crystal  symmetry  case  method  D(E) averaged from about 0.4 eV below to about 0.4 eV above EF [states/eV per atom]
bcc Mo  -  -  HISS  0.416
tetragonal Al2 Cu1 Pd1  P4/mmm  neutral antisite Cu on the Pd sublattice, 32-atom simulation cell  PBEsol  0.212